Calculated properties

* α-quartz GeO2, defect pair of a N dopant on an O site and a Hf dopant on a Ge site, in its lowest form at each charge: r²SCAN (remark: the pair may not be bound; the supercell may bias an open shell's anisotropy; not checked against measurements) lowest principal value of the elastic dipole (positive if it expands the crystal) (charge 0) 1.6 eV, middle principal value of the elastic dipole (positive if it expands the crystal) (charge 0) 3.5 eV, highest principal value of the elastic dipole (positive if it expands the crystal) (charge 0) 7.6 eV
* amorphous Ga-Zn oxide (Ga:Zn = 1:5), O atom (of a hydroxyl; neighbours Zn at 1.92 Å (which has 4 O), Zn at 1.95 Å (4 O); H at 0.991 Å; 0.99 Å from the defect) at interstitial H (charge +1; as a hydroxyl; nearest metals Zn at 2.5 Å, Zn at 2.5 Å, Zn at 2.6 Å, Zn at 2.8 Å and Zn at 2.9 Å), 1 eV broadening, energy scale calibrated to ZnO's measured peak: r2SCAN with half a core hole (remark: not checked against measurements; a learned potential made the glass; includes a lasting rearrangement of the glass) peak cross-section of the O K-edge absorption (1st of 2 peaks) 0.64 Mb, peak cross-section of the O K-edge absorption (2nd of 2 peaks) 1.41 Mb
* amorphous Ga-Zn oxide (Ga:Zn = 5:1), O atom (bonded to 3 Ga; 2.43 Å from the defect) at interstitial H (charge +1; as a hydroxyl; nearest metals Ga at 2.4 Å, Ga at 2.4 Å, Ga at 2.8 Å, Ga at 3.0 Å and Ga at 3.1 Å): r²SCAN (remark: such values missed their lab check; a learned potential made the glass) quadrupole coupling C_Q of ¹⁷O 4.37 MHz, field-gradient asymmetry η 0.22
* cubic Y2O3 (space group Ia-3, cubic), Mn in an interstitial position: DD-RSH-CAM (remark: a lower state may be missing; less sure for a partly filled d or f shell; the host's gap may be too wide; this method missed its lab check) transition level above valence band (+4/+3) 1.44 eV, transition level below conduction band (+4/+3) 5.64 eV, transition level above valence band (+3/+2) 2.38 eV, transition level below conduction band (+3/+2) 4.71 eV, transition level above valence band (+2/+1) 5.82 eV, transition level below conduction band (+2/+1) 1.26 eV
* gaseous CoCp(CO)(thf), name: carbonyl(cyclopentadienyl)(tetrahydrofuran)cobalt: PBE0-D3(BJ)//ωB97X-D3(BJ) (remark: the singlet is spin-contaminated, so the true gap may differ much; a ground state's spin is unsure) electronic energy of the singlet relative to the triplet 0.34 eV
* ZrN (space group Fm-3m), Ir on N's site: optB86b-vdW on r2SCAN geometries (remark: not checked against measurements) solution energy (against bulk Ir and N2) 6.38 eV
* hydroxylated wurtzite ZnO(0001) surface with 5.6 OH per nm² in bridge sites, surface Zn atom (bonded to 4 O, and to O of the adsorbate; 1.2 Å below the adsorbate-free surface's top heavy atom) beside reacted H2O2 (split into HO2 (on Zn) and H (on O)), coverage 0.92 per nm²: r2SCAN+rVV10 (remark: the slab has an unscreened polarization field; other products may be lower) shortest bond length Zn-O 2.01 Å, longest bond length Zn-O 2.25 Å, bond length Zn-O (to the adsorbate) 2.09 Å
* SiCl2OH adsorbate on Si-terminated Mo3Si(110) bearing 11.8 O atoms nm⁻², 1.35 nm² cell: rev-vdW-DF2 (remark: this method missed its lab check on clean surfaces; the surface itself rearranges; the layer rearranges into a lower form than its reference) formation energy (against H2O(g), SiH4(g), HCl(g) and H2(g)) -2.96 eV, change in adsorption energy from the clean surface (positive if weaker) 0.77 eV
* gaseous tBuNHNH2, name: tert-butylhydrazine: binary-encounter-Bethe (BEB) theory on G0W0 levels//ωB97X-D3(BJ) (remark: not checked against measurements) electron-impact ionization rate coefficient (Maxwellian electrons, kT = 2 eV) 3.9e-16 m³/s, electron-impact ionization rate coefficient (Maxwellian electrons, kT = 3 eV) 3.2e-15 m³/s, electron-impact ionization rate coefficient (Maxwellian electrons, kT = 5 eV) 2.2e-14 m³/s, electron-impact ionization rate coefficient (Maxwellian electrons, kT = 10 eV) 1.2e-13 m³/s
* H-covered Ge(001)-2×1, reaction GeCl2(g) + H* → GeHCl2* (insertion in a surface bond) at a surface Sn atom next to Ge, 2.56 nm² cell: RPBE//r2SCAN+rVV10 (remark: not checked against measurements) adsorption energy before reaction (negative if bound) 0.10 eV, reaction energy (from the separated reactants to the product) -0.38 eV
* TiC (space group Fm-3m, cubic), vacancy-assisted Li migration, on Ti's site, paired with a vacancy of Ti: PBEsol on r2SCAN geometries (remark: not checked against measurements; a lower path may be missing; activation energies built on it missed their lab check) migration barrier (in all three dimensions) 5.45 eV, top of the highest hop in which the guest moves (above the lowest guest-vacancy pair) 4.91 eV
* Y/F co-doped SrZrO3 perovskite (1 Y replacing Zr and 1 F replacing O per 8 f.u.), lowest arrangement found, stress-free, space group P1, pseudocubic axes a ≤ b ≤ c: LDA (remark: not checked against measurements; includes local shifts around the defects) mean polar displacement of Zr along a 0.015 Å, mean polar displacement of Zr along b 0.002 Å, mean polar displacement of Zr along c 0.006 Å
* gaseous ZnEt(SMe), name: ethyl(methanethiolato)zinc: binary-encounter-Bethe (BEB) theory on Hartree-Fock orbitals with an ωB97M-V threshold (remark: this method missed its lab check) peak total electron-impact ionization cross section 15.2 Å²
* In2O3 (amorphous), In atom (bonded to 5 O; 3.36 Å from the defect) at an O vacancy holding one H (charge +1; as H on metal; the missing O was bonded to 4 In; nearest metals In at 2.3 Å, In at 2.4 Å, In at 2.5 Å, In at 2.6 Å and In at 3.5 Å): LAK on r2SCAN geometries (remark: such values missed their lab check, which had only other elements; a learned potential made the glass) quadrupole coupling C_Q of ¹¹⁵In -265 MHz
* Mo(PF3)4 adsorbed on the Mo/N-terminated (001) surface of β-Mo2N: rev-vdW-DF2 (remark: some starts fell apart, so it may be short-lived) shortest bond from adsorbate Mo to surface Mo 2.89 Å, shortest bond from adsorbate P to surface Mo 3.02 Å, longest Mo-P bond length within the adsorbate 2.35 Å, longest F-P bond length within the adsorbate 1.61 Å
* a-In-Zn-O (cation ratio In:Zn = 1:2), O atom (bonded to 1 In and 3 Zn; 3.44 Å from the defect) at an O vacancy holding two H (charge +2; as one H on metal and a hydroxyl; the missing O was bonded to 2 In and 2 Zn; nearest metals Zn at 1.9 Å, In at 2.4 Å, Zn at 2.7 Å, In at 2.7 Å and Zn at 3.1 Å): LAK on r2SCAN geometries (remark: such values missed their lab check; a learned potential made the glass) quadrupole coupling C_Q of ¹⁷O -1.04 MHz